Compound	Symmetry	Method	ΔEf [eV per atom]	experimental value
VFeB2	Imma	r2SCAN	-0.6	-
Na2BaSnS4	No. 121	r2SCAN+rVV10	-1.4	-
Na2ZrGeSe4	No. 13	r2SCAN+rVV10	-1.2	-
CsRb3F3	Pm-3m	r2SCAN	-2.4	-
LiCu3HfSe4	No. 215	PBE	-0.7	-
perovskite LaZrO2N	-	PBE	-2.7	-
Li3AsF6	No. 42	r2SCAN	-2.8	-
Mn3P2 (manganese(II) phosphide)	No. 115	r2SCAN	-0.5	-
Ti2VH6	I4/mmm	r2SCAN	-0.5	-
TlGaCr2O8	No. 12	r2SCAN	-1.8	-
Al2SnO5	No. 15	r2SCAN	-2.7	-
Hf5Sn2S12	No. 12	PBE	-1.3	-
CaPb4Te5	No. 166	r2SCAN+rVV10	-0.8	-
CsCdAs	No. 129	HSEsol	-0.5	-
TiTa4N5	No. 194	r2SCAN	-1.4	-
WOs4	No. 63	r2SCAN	0.0	-
GdScS3	Pnma	r2SCAN+rVV10	-2.3	-
CaEu2(PO4)2	R-3m	r2SCAN	-3.1	-
AgBiTe2 (silver bismuth telluride)	No. 11	r2SCAN+rVV10	-0.2	-
MgSiO3 (magnesium metasilicate)	No. 67	r2SCAN	-3.0	MgSiO3 (I): formation enthalpy -1548.9 kJ/mol, or -3.2107 eV/atom (298.15 K, HF solution calorimetry)
TaCoGe	No. 216	PBE	-0.5	-
KCuMnF7	No. 74	r2SCAN+U	-2.5	-
PbF4 (lead tetrafluoride)	No. 98	PBE	-1.8	PbF4 (I4/mmm): formation enthalpy -225.1 kcal/mol (single crystal, 298 K)
HgZnMoO4	No. 216	r2SCAN	-1.6	-